Simulation summary

When Tl₃HoSb₂Se₆ (C2/m, monoclinic) is calculated with r²SCAN+rVV10, the electron effective mass along an axis tilted 7 degrees from [101̄] is 0.13 mₑ, the electron mass parallel to the b-axis is 0.33 mₑ and the electron effective mass along an axis tilted 13 degrees from [101] is 0.38 mₑ.

When CdPuO₂(TeO₃)₂ (C2/m, monoclinic) is calculated with r²SCAN+rVV10, the electron mass parallel to the b-axis is 2.9 mₑ.

When Sr2ScInSe5 (Cmc21) is calculated with r²SCAN+rVV10, the conduction-band effective mass along a is 0.29 mₑ, the electron effective mass along c is 0.56 mₑ and the electron mass parallel to the b-axis is 2.5 mₑ.

We ran r²SCAN+rVV10 on (PCl4)(Cl3) (P-421m) and found that its ab-plane effective electron mass is 2.1 mₑ and its electron effective mass along c is 5.5 mₑ.

We ran r²SCAN+rVV10 on ZrSnSe3 (Pnma) and found that its electron mass parallel to the b-axis is 0.26 mₑ, its electron effective mass along c is 7.9 mₑ and its conduction-band effective mass along a is 14 mₑ.

When LuAgTe2 (P-3m1) is calculated with r²SCAN+rVV10, the ab-plane effective electron mass is 0.38 mₑ and the electron effective mass along c is 1.6 mₑ.

When VBrCl (P3m1, trigonal) is calculated with r²SCAN+U+rVV10, the ab-plane effective electron mass is 3.6 mₑ and the electron effective mass along c is 8.7 mₑ.

We ran r²SCAN+rVV10 on GdOI (P4/nmm) and found that its ab-plane effective electron mass is 2.9 mₑ.

When NaP₄N₇ (C2/c, monoclinic) is calculated with r2SCAN, the m_e* (⊥ bc) is 0.63 mₑ, the electron mass parallel to the b-axis is 1.2 mₑ and the electron effective mass along c is 1.8 mₑ.

When ordered Ba₀.₅Sr₀.₅MoO₄ (I4̄m2, tetragonal) is calculated with r2SCAN, the ab-plane effective electron mass is 1.3 mₑ and the electron effective mass along c is 1.2 mₑ.

We ran r²SCAN+rVV10 on Cs2K2SI2 (I4/mmm) and found that its ab-plane effective electron mass is 0.38 mₑ and its electron effective mass along c is 0.46 mₑ.

We ran r2SCAN on magnesium boron nitride (P6₃/mmc, hexagonal) and found that its ab-plane effective electron mass is 0.31 mₑ and its electron effective mass along c is 0.50 mₑ.

When Na₂CdSnCl₆ (R3, rhombohedral) is calculated with r²SCAN+rVV10, the ab-plane effective electron mass is 1.0 mₑ and the electron effective mass along c is 0.67 mₑ.

When BaYFe₂O₅ (P4/mmm, tetragonal) is calculated with r²SCAN+U, the ab-plane effective electron mass is 9.1 mₑ and the electron effective mass along c is 5.7 mₑ.

We ran r²SCAN+rVV10 on Li₄RaBi₂ (R3̄m, rhombohedral) and found that its ab-plane effective electron mass is 0.44 mₑ and its electron effective mass along c is 0.26 mₑ.

We ran r2SCAN on CsOCN (Ima2) and found that its electron mass parallel to the b-axis is 0.52 mₑ, its electron effective mass along c is 0.53 mₑ and its conduction-band effective mass along a is 0.58 mₑ.